Simulation summary

According to LAK on r2SCAN geometries, an O atom (bonded to 3 Ga; 3.36 Å from the defect) at an O vacancy holding one H (charge -1; as H on metal; the missing O was bonded to 1 In and 2 Ga; nearest metals Ga at 1.5 Å, In at 1.6 Å, Ga at 2.3 Å, Ga at 3.3 Å and Zn at 3.6 Å) in amorphous indium gallium zinc oxide with an atomic ratio of In:Ga:Zn = 1:4:1 (remark: such values missed their lab check; a learned potential made the glass; metals trap two of the electrons, and in HSE06 such forms are almost never as stable as charge +1) has a quadrupole coupling C_Q of ¹⁷O of 5.21 MHz. At the PBEsol ΔSCF on r2SCAN+rVV10 geometries level, a Cl atom (bonded to Si; Cl-Si 2.11 Å) of intact adsorbed SiCl4 on bare m-HfO2(-111) surface (surface concentration Γ = 0.76 nm⁻²) (remark: its lab check passed, but had no case like this; at best metastable, as a reacted form is lower) shows a core-level Cl 2p3/2 binding energy (from the vacuum level of the adsorbate-free surface, calibrated to one measured line) of 204.25 eV. At the rev-vdW-DF2 level, Sn in place of one Al atom 2.2 Å below the Al/Ir-terminated IrAl(110) surface shows a height of Sn above the clean surface's top atoms of -2.16 Å, a displacement of Sn from the lattice site of 0.08 Å, a distance from Sn to the nearest Ir of 2.59 Å, a distance from Sn to the nearest Al of 3.01 Å, a Bader charge of Sn of 0.95 e and a largest displacement of a host atom of 0.16 Å. At the PBEsol on r2SCAN+rVV10 geometries level, a shorted FeCAP made of (001)-oriented Pca21 Hf0.5Zr0.5O2 and (111)-oriented, titanium-terminated TiN electrodes (8 cation planes thick, ordered alloy, rock-salt TiN strained to fit the film, abrupt single-domain model, polarization counted from cubic fluorite, with 1/2 F added for each outermost cation at its top interface) (remark: not checked against measurements) shows an energy difference between the polarities (polarized up minus down) of -0.11 J/m². At the transition-state theory on rev-vdW-DF2//r2SCAN+rVV10 level, the reaction [C8H17S]* + Mo(CO)6 → [C8H17S]Mo(CO)5* + CO at a full inhibitor layer of 1-octanethiol (bound by OctSH → C8H17S* + ½ H2; 5.9 per nm²), less one molecule per cell, on bare (110) face of molybdenum (1.54 nm² slab cell, gas phase at 10 Pa) (remark: not checked against measurements; a structure isn't fully relaxed; from a constrained structure, not a true saddle; the final products' energy is unknown; the reference layer relaxed to a lower form; with estimated vibrations) shows a log10 of the net rate per site in s⁻¹, ignoring competing reactions (150 °C) of -37.6, a log10 of the net rate per site in s⁻¹, ignoring competing reactions (250 °C) of -31.1 and a log10 of the net rate per site in s⁻¹, ignoring competing reactions (350 °C) of -26.7. At the HSE06 on r2SCAN geometries level, a Zn atom (bonded to 5 O; to 4 O without the defect; 2.26 Å from the defect) at interstitial H (charge -1; as a hydroxyl; nearest metals Zn at 2.3 Å, Ga at 2.4 Å, Zn at 2.9 Å, In at 2.9 Å and Ga at 3.0 Å) in amorphous In-Ga-Zn oxide (In:Ga:Zn = 1:2:1) (remark: such values missed their lab check; a learned potential made the glass; metals trap two of the electrons, and in HSE06 such forms are almost never as stable as charge +1; includes a lasting rearrangement of the glass) shows a quadrupole coupling C_Q of ⁶⁷Zn of 32.7 MHz. At the PBE0-D3(BJ) level, gaseous ZnCl(StBu) shows a dipole moment of 2.66 D, a HOMO energy of -7.01 eV, a calculated HOMO-LUMO gap of 5.96 eV, a zero-point energy of 327.4 kJ/mol, a standard entropy at 298 K of 416 J/(mol K) and a harmonic wavenumber of the strongest infrared band of 3099 cm-1. According to rev-vdW-DF2, Ru(CH3C(CH2)CC(CH2)CH3)(EtCp) adsorbed on Ru(10-11) (remark: some starts fell apart, so it may be short-lived) has a shortest bond from adsorbate Ru to surface Ru of 2.61 Å, a shortest bond from adsorbate C to surface Ru of 2.07 Å, a shortest bond from adsorbate H to surface Ru of 1.77 Å, a longest C-H bond length within the adsorbate of 1.27 Å, a longest C-C bond length within the adsorbate of 1.52 Å and a longest Ru-C bond length within the adsorbate of 2.35 Å. According to rev-vdW-DF2, CH3CH(CH)OH adsorbed on Co(0001) has a net Bader charge on the adsorbate of -0.46 e, a work function change on adsorption (one adsorbate per 0.85 nm²) of -0.99 eV and a highest harmonic wavenumber of the adsorbate of 3563 cm-1. At the ωB97M-V//ωB97X-D3(BJ) level, the gas-phase dissociation (SiMe2OMe)2O⁺ (rearranged) → CH3Si(O)(CH3)OSi(CH3)2OCH3⁺ (rearranged) + CH3 (parent molecule: 1,3-dimethoxytetramethyldisiloxane) (remark: not checked against measurements) shows a dissociation energy at 0 K of 0.25 eV. According to DD-PBE0, interstitial H in amorphous In-Ga-Zn oxide (In:Ga:Zn = 5:1:3) (Fermi level at the conduction band minimum, against ½H2) (remark: a learned potential made the glass; not checked against measurements) has a standard deviation over sites of the formation energy (charge +1) of 0.26 eV and a standard deviation over sites of the formation energy (charge -1, counting only the hydride at -1) of 0.21 eV. According to HSE06 on r2SCAN geometries, an In atom (bonded to 6 O at 2.10 to 2.21 Å) in amorphous indium gallium zinc oxide with an atomic ratio of In:Ga:Zn = 2:1:1 (pristine structure from quench run 7) (remark: such values missed their lab check, which had only other elements; a learned potential made the glass) has a quadrupole coupling C_Q of ¹¹⁵In of 106 MHz. According to transition-state theory on rev-vdW-DF2//r2SCAN+rVV10, Mo(CO)6 adsorbed on a full inhibitor layer of butanoic acid (bound by nPrCOOH + NH2* → C4H7O2* + NH3; 4.3 per nm²), less one molecule per cell, on amorphous Si3N4 with 4.3 NH2 and 4.3 NH per nm² (1.16 nm² cell, gas at 10 Pa) (remark: not checked against measurements; one patch of a glass that a learned potential made; the slab has a lower form; with estimated vibrations) has a log10 of the equilibrium fractional coverage by the intact molecule, ignoring reactions (250 °C) of -8.2. According to scalar-relativistic r2SCAN, an isolated pair of neutral He and Sb atoms (lowest electronic state found, relative to the separate atoms) (remark: not checked against measurements) has an interaction energy (0.8 Å apart) of 58.24 eV, an interaction energy (0.9 Å apart) of 37.10 eV, an interaction energy (1 Å apart) of 23.85 eV, an interaction energy (1.1 Å apart) of 15.57 eV, an interaction energy (1.2 Å apart) of 10.40 eV and an interaction energy (1.3 Å apart) of 7.172 eV. At the r2SCAN-D4//ωB97X-D3(BJ) level, gaseous InMe2I (name: iododimethylindium) (remark: not checked against measurements) shows a vertical ionization energy of 8.58 eV, an adiabatic ionization energy of 8.44 eV and an adiabatic electron affinity of 1.07 eV. According to rev-vdW-DF2//r2SCAN+rVV10, MoOF4 adsorbed on a full inhibitor layer of bis(dimethylamino)dimethylsilane (bound by SiMe2(NMe2)2 + H* → SiC4H12N* + C2H7N; 1.8 per nm²) on amorphous Al2O3 with 7.2 OH/nm² (in-plane cell area 1.11 nm²) (remark: not checked against measurements; includes a rearrangement of the surface; one patch of a glass that a learned potential made; the slab has a lower form) has a molecular adsorption energy (negative if bound) of -1.07 eV.